Computed values

We ran HSE on Co on Sn's site in rutile SnO2 (P42/mnm) (charge 0, spin 1/2, about D2h symmetry, nucleus: Co with 6 O at 1.91 to 1.93 Å, part of the defect and with the most spin) (remark: transition-metal guests' couplings missed their lab check; the orbital term is left out, and may be large) and found that its smallest-magnitude principal value of the ⁵⁹Co hyperfine tensor is -0.20 MHz, its principal component of A(⁵⁹Co) with intermediate magnitude is 43.8 MHz, its largest-magnitude principal value of the ⁵⁹Co hyperfine tensor is -388 MHz and its core-polarisation part of A_iso(⁵⁹Co) is -307 MHz.